{"formula": "SnMn3(0001) surface", "sg": "P6_3/mmc", "case": "slab thickness = 4.2 Å", "xc": "r²SCAN", "remark": "doubtful: it includes the strain energy of another functional's geometry", "γ_surf [J/m2]": 0.83}